Q: What does r²SCAN give for a self-trapped hole (STH) in moganite (SiO2)?
A: The self-trapping energy E_ST is 0.71 eV, the level energy relative to the VBM (E − E_VBM) is 1.99 eV, the distortion energy E_dist is 1.28 eV and the hopping energy barrier E_hop is 0.32 eV.

Task: estimate the r²SCAN+rVV10 result for a self-trapped electron in PtS2 [R-3m] (remark: no self-trapped carrier was found).
Answer: self-trapping energy E_ST 0.00 eV

Task: estimate the r²SCAN result for a self-trapped hole in Li2O2 [C2/m].
Answer: self-trapping energy E_ST 0.99 eV, level energy relative to the VBM (E − E_VBM) 2.42 eV, distortion energy E_dist 1.43 eV and hopping energy barrier E_hop 0.39 eV

Task: estimate the r²SCAN+rVV10 result for a self-trapped hole (STH) in monoclinic CaB5O8(OH)·H2O [P2_1/c].
Answer: self-trapping energy E_ST 1.31 eV, level energy relative to the VBM (E − E_VBM) 3.90 eV, distortion energy E_dist 2.59 eV and hopping energy barrier E_hop 1.22 eV